Simulation summary

| compound | space group | case | method | result |
|---|---|---|---|---|
| KInTe2 | I4/mcm, tetragonal | neutral interstitial Te (Te_i), 32-atom cell | HSE12 | calculated largest energy gap near the Fermi level 1.993 eV; calculated gap between the highest occupied and lowest unoccupied levels 1.993 eV |
| Ag3Br3Cl2 | Cm, monoclinic | - | r²SCAN | atomic volume 26.6 A^3/atom |